First-principles data

## orthorhombic AlAu₃Sr₂ (Pmm2, orthorhombic)
DFT (PBEsol) results
volume: 24.6 Å³ per atom

## FeCo3Pd3 (Imm2), (100) surface, 4.0 Å film
DFT-LDA results
net moment: 1.39 μB per atom